First-principles data

Calculations on Ti2AlC on AlGaAs2 (001) with DFT-r2SCAN yield a γ_int of 0.33 J/m2.
With r2SCAN with HSE06 band edges, we obtain for IrGe on GaSb (110) (remark: this method failed a lab check: a barrier's change between two contacts on one III–V crystal; this method failed a lab check: a barrier's change between two nitrides or other such compounds on Si or Ge) a Schottky barrier height for electrons of 0.43 eV and a Schottky barrier height for holes of 0.10 eV.